Calculated properties

PBEsol ΔSCF on r2SCAN+rVV10 geometries predicts that a surface Ru atom (bonded to 2 H and 9 Ru, and to Si of the adsorbate; level with the adsorbate-free surface's top heavy atom; one of 2 alike) beside intact adsorbed SiH2 on H_fcc/Ru(0001) at θ_H = 1 (0.99 nm⁻² coverage) (remark: its lab check passed, but had no case like this; a bond of the surface opens) has an EB(Ru 3d5/2) (EF = 0, calibrated to one experimental line) of 279.77 eV and a Ru 3d5/2 binding energy shift relative to the substrate peak of -0.23 eV.